When a film with its surfaces parallel to the (111) planes of Co (thickness of about 8 Å, with substitution of the outermost Co by Fe) is calculated with AM05, the calculated band gap is 0.00 eV.

We ran DFT-LDA on Y2InCu3O6 (No. 12) and found that its calculated band gap is 1.92 eV.

When ordered Si0.5Sn0.125Ge0.375 (No. 42) is calculated with HSE06 hybrid DFT, the calculated band gap is 0.81 eV.

We ran HSEsol on a SnGeSi(100) slab (No. 12) (18.6 Å film with H-terminated surfaces) and found that its calculated band gap is 0.87 eV.